Computed values

- TiSb₂(130) surface (space group Pnnm): r2SCAN+rVV10 surface energy 1.0 J/m2
- Hf2(CN2)N2 (space group P-3m1): HSE calculated band gap 3.5 eV
- In₂HfO₅ (space group Pnma): r²SCAN volume 13 Å³/atom
- BaCu₂O₄ (space group P4/mnc): HSE calculated band gap 2.9 eV